Ta$_3$Ge$_4$Si$_2$ [C222, no. 21] | PBE (remark: doubtful: it includes the strain energy of another functional's geometry) | formation energy: -0.2 eV/atom
TiNbC2 [R-3m] | LDA (remark: doubtful: it includes the strain energy of another functional's geometry) | formation energy: -0.8 eV/atom